Computed values

Ba3Cu2Si4 (C2/m) / PET-OMat-S (machine-learned potential) / lowest optical phonon at the zone centre (negative if imaginary): 65.24 cm⁻¹
BaZn5 (Cmcm), gallium at the zinc position (site 2 of 3), 1 in 20 / DFT (r2SCAN) / substitution energy: -0.21 eV
BaCa6 (R-3) / PET-MAD-S 1.6 (machine-learned potential) / formation energy: 0.02 eV/atom
Pt2Ga2Al (P-3m1), (10-10) surface, 11.0 Å film / MS-PBEl / density of states within about 0.2 eV of the Fermi level: 0.322 states/eV per atom